Calculated properties

A Ru$_{\mathrm{Ti}}$ center in tetragonal strontium titanate (charge 0, spin 1, about C1 symmetry, nucleus: O with 1 Ru at 1.94 Å, 1 Ti at 1.99 Å and 2 Sr at 2.68 to 2.69 Å, 1.94 Å from the atom with the most spin) was studied in r2SCAN on HSE06 geometries (remark: some of the distortion may be the host's own), where its quadrupole coupling eQVzz/h of ¹⁷O equals -3.14 MHz and its net spin on the atom (in its Voronoi cell) equals 0.154 electrons.